{"compound": "protonolysis reaction RuCl4(g) + N2H4(g) → Ru(NH2NH)Cl3(g) + HCl(g)", "method": "ωB97X-D3(BJ)", "remark": "a ground state's spin is unsure", "Ru-Cl distance (reacting bond in the first reactant) [Å]": 2.16, "Ru-Cl Mayer bond order (reacting bond in the first reactant)": 1.10, "Hirshfeld charge on the Ru in the first reactant [e]": 0.51}